Calculated properties

Crystal  Space group  Method  Remark  Ratio of bulk modulus to shear modulus  Longitudinal sound velocity [km/s]  Transverse sound velocity [km/s]  Average sound velocity [km/s]  Debye temperature θ$_D$ [K]  Minimum lattice thermal conductivity κ$_{min}$ [W/(m K)]
cubic intermetallic MgVCoRu  F$\bar{4}$3m, cubic  r2SCAN meta-GGA  metallic, and in good metals electrons carry most of the heat  1.73  6.22  3.55  3.95  501  1.3
IrTe2S6  C2/m  r²SCAN+rVV10  metallic, and in good metals electrons carry most of the heat  2.29  3.22  1.69  1.89  199  0.46